Simulation summary

Calculations on NaLi2Zr3Rh3Sn3 (space group Imm2) (at 12 GPa) with r2SCAN+rVV10+SOC yield a calculated VBM–CBM gap of 1.62 eV.
Calculations on Ag3Cd (space group Pm-3m) (in the Ag3In lattice) with HSE12 (remark: without LO-TO splitting) yield a highest optical phonon frequency at Γ of 142 cm⁻¹.
Calculations on CdInGaSiO6 (space group R3) with HLE16 (remark: doubtful) yield a reciprocal of the direction-averaged inverse hole effective mass of 3.753 mₑ.
Calculations on W2RuN (space group P-6m2) with HSEsol (remark: without LO-TO splitting) yield a highest optical phonon frequency at Γ of 549 cm⁻¹.